OFR2 run on Fe7Pt (Pmmm), on the lattice of Fe7Ni finished: density of states within about 0.2 eV of the Fermi level = 0.633 states/eV per atom, spin polarisation near the Fermi level = -18.08 %, largest spin moment on one atom = 2.790 μB
DFT-PBEsol run on ordered Mg0.4Hg0.2Zn0.4Se (R3m) finished: volume = 25 Å³/atom
DFT-PBEsol run on HgCd4Se5 (I-4) finished: energy of formation = -0.5 eV/atom
rev-vdW-DF2 run on lead cadmium selenide PbCdSe2 (Pmmn) (remark: without LO-TO splitting) finished: top optical phonon = 195 cm-1
TASK run on lithium lanthanum nickel silicide LiLaNiSi (F-43m) finished: hole mass (harmonic mean over directions) = 0.800 m_e
r²SCAN+rVV10 run on tin cadmium sulfide Sn3Cd2S5 (R3m) finished: hole mass (harmonic mean over directions) = 0.665 m_e
DFT-r2SCAN run on Ag4Bi3SbO4S4 (I4mm) finished: lattice constant a = 5.541 Å, lattice constant c = 18.40 Å, density = 8.067 g/cm³, mean distance to the nearest neighbour = 2.460 Å
DFT-r2SCAN run on SrCaS2O8 (R-3) finished: hole mass (harmonic mean over directions) = 2.828 m_e
DFT-r2SCAN run on PtFe5 intermetallic (C2/m), in the ferromagnetic phase finished: energy of formation = -0.2 eV/atom
HISS+SOC run on nickel palladium germanide NiPdGe2 (P2_1/m) finished: density of states within about 0.2 eV of the Fermi level = 0.228 states/eV per atom
DFT (LDA) run on nickel palladium tin antimonide Ni6Pd2Sn3Sb (Pmm2), +1% [001] uniaxial strain, lateral dimensions fixed finished: density of states within about 0.4 eV of the Fermi level = 0.663 states/eV per atom
DFT-HSE06 run on PbCu3Te2Se2 (Fmm2) finished: volume = 26 Å³/atom
TASK run on zinc cobalt sulfide ZnCoS2 (P-4m2) finished: net moment = 0.0 μB/atom
DFT-r2SCAN run on uranium iridium carbide U2IrC2 (I4/mmm) finished: calculated band gap = 0.0 eV
vdW-DF2 run on gold tin antimonide Au2SnSb (P-6m2) (remark: without LO-TO splitting) finished: top optical phonon = 119 cm-1
MACE-MPA-0 (machine-learned potential) run on Ta2WCo9 intermetallic (R3m), (10-10) biaxial strain, ε = +1% finished: energy relative to the unstrained cell = 3.188 meV/atom, mean in-plane stress, positive in tension = 4.185 GPa